Simulation summary

PBEsol+SOC predicts that NaSmTe2 (R-3m) has a net magnetic moment μ of 1.27 Bohr magnetons per atom.
HSE gives KNaMoO2F4(100) surface (P4/nmm) (6.0 Å thick) a calculated E_gap of 4.22 eV.
GGA-PBEsol predicts that Pd on the Ni site (Pd_Ni) in Sr2PtNiO6 (R-3) (1 out of 4) has a DOS near E_F (about ±0.4 eV) of 0.633 states/eV per atom.
PET-MAD-S 1.6 (machine-learned potential) gives MgS2(001) surface (Pa-3) (6.1 Å thick) an E_surf of 0.42 J/m^2.
DD-r2SCANH gives a neutral Zr-on-Fe antisite in Fe2ZrO5 (Cmcm) (48-atom cell) a calculated largest energy gap near the Fermi level of 1.978 eV, a calculated gap between the highest occupied and lowest unoccupied levels of 0.227 eV, a total spin magnetic moment of the cell of 4 μ_B and a maximum site-projected spin moment of 4.069 μ_B.
PET-OMat-S (machine-learned potential) predicts that Cs2ZnSnTe2Se2 (C2) has a transverse acoustic velocity v_T in polycrystalline form of 1.185 km s⁻¹ and a θ_D from the mean sound velocity of 117.7 K.
GGA-PBEsol predicts that SrYPt2P2(11-20) surface (P-3m1) (8.2 Å thick) has a DOS near E_F (about ±0.2 eV) of 0.649 states/eV per atom.
r²SCAN predicts that a neutral interstitial F atom (F_i) in K2SiH6 (Fm-3m) (supercell size: 36 atoms) has a calculated largest energy gap near the Fermi level of 1.866 eV and a calculated gap between the highest occupied and lowest unoccupied levels of 0.301 eV.
r²SCAN predicts that Nb2CuCS2(11-20) surface (P3m1) (5.0 Å thick) (remark: doubtful: it includes the strain energy of another functional's geometry) has an E_surf of 1.28 J/m^2.
LDA predicts that Sb substituting for Te (site 1 of 2) in Zn4STe3 (Amm2) (1 in 12) (remark: doubtful: it includes the strain energy of another functional's geometry) has a substitution energy of 1.35 eV.
r²SCAN predicts that Y6N5F (C2/m) has a calculated E_gap of 0.00 eV.
r²SCAN predicts that a neutral vacancy on the O sublattice (V_O) (site 1 of 3) in RbTaP2O8 (C2/m) (36-atom cell, chemical potentials of the pure elements) has a defect formation energy of 5.06 eV.